Calculations on Nb13Pt3 (Amm2) with r²SCAN yield an average Bader volume per Nb atom of 16.4 Å3 and an average Bader volume per Pt atom of 22.0 Å3.

With r²SCAN, we obtain for MgZn<sub>3</sub>(CO<sub>3</sub>)<sub>4</sub> (R-3) a calculated energy band gap of 4.6 eV.

With r²SCAN, we obtain for Ti<sub>2</sub>Rh<sub>2</sub>Zn<sub>3</sub> (C2/m) an unscreened Drude plasma energy of 2.92 eV, a lowest of the three principal unscreened plasma energies of 2.77 eV, a lowest plasmon energy of 13.31 eV, an absorptance averaged over the solar spectrum in the opaque limit of 46 %, a visible light transmission (VLT) through a 10 nm film of 21 % and a hyperbolic spectral bandwidth Δ(ħω) of 0.00 eV.

With r²SCAN, we obtain for NaBa3TaO6 (R-3c) a barium 5p occupation number per atom of 5.9, a Ba 5p-band center vs. VBM (occupied states) of -10.56 eV, a tantalum 5d occupation number per atom of 2.4, a Ta 5d-band center vs. VBM (occupied states) of -2.81 eV, an oxygen 2p occupation number per atom of 5.2 and an O 2p-band center vs. VBM (occupied states) of -1.37 eV.

With r²SCAN, we obtain for SrLaPdPt (Amm2) a Fermi-level DOS including spin-orbit effects of 0.57 per eV per atom.

Calculations on TlGdP<sub>2</sub>Se<sub>6</sub> (P2<sub>1</sub>) with r²SCAN+rVV10 yield an average Bader volume per Tl atom of 29.5 Å3, an average Bader volume per Gd atom of 17.8 Å3, an average Bader volume per P atom of 14.7 Å3 and an average Bader volume per Se atom of 30.7 Å3.

With r²SCAN+rVV10, we obtain for Ga2BiAs (P-4m2) a real permittivity ε′ at 633 nm of 12 and an Im(ε) at 633 nm of 12.

Calculations on YCoGa (C2/m) with r²SCAN yield an yttrium 4d occupation number per atom of 2.1, a centroid of the occupied Y 4d PDOS (E<sub>F</sub> = 0) of -2.25 eV, a cobalt 3d occupation number per atom of 7.8, a centroid of the occupied Co 3d PDOS (E<sub>F</sub> = 0) of -2.20 eV, a gallium 4s occupation number per atom of 1.2 and a centroid of the occupied Ga 4s PDOS (E<sub>F</sub> = 0) of -6.77 eV.

With r²SCAN+rVV10, we obtain for C<sub>16</sub>H<sub>13</sub>NO (P-1) a nitrogen 2p occupation number per atom of 3.6 and a N 2p-band center vs. VBM (occupied states) of -6.16 eV.

With r²SCAN, we obtain for Sr<sub>2</sub>RuGa<sub>2</sub> (C2/m) a ruthenium electric field gradient (V<sub>zz</sub>) of -3.06 ×10²¹ V/m², a (V<sub>xx</sub> − V<sub>yy</sub>)/V<sub>zz</sub> at the Ru site of 0.06, an absolute value of the nuclear quadrupole coupling constant of ruthenium of 34.1 MHz and a position of the highest-frequency peak in the ruthenium NQR spectrum of 10.2 MHz.

With r²SCAN, we obtain for Mg<sub>2</sub>CoSn<sub>2</sub> (P2<sub>1</sub>/m) (remark: metallic, and in good metals electrons carry most of the heat) a Pugh ratio (K/G) of 2.01, a longitudinal wave speed c<sub>L</sub> of 4.19 km s⁻¹, a v<sub>t</sub> of 2.29 km s⁻¹, a mean sound velocity v<sub>m</sub> of 2.56 km s⁻¹, a Debye temperature (Θ<sub>D</sub>) of 276 K and a minimum phonon thermal conductivity of 0.64 W/mK.

With r²SCAN, we obtain for FrCuAlF<sub>6</sub> (Imma) a ⟨q<sub>Bader</sub>⟩(Fr) of 0.96 e, a ⟨q<sub>Bader</sub>⟩(Cu) of 1.46 e, a ⟨q<sub>Bader</sub>⟩(Al) of 2.64 e and a ⟨q<sub>Bader</sub>⟩(F) of -0.84 e.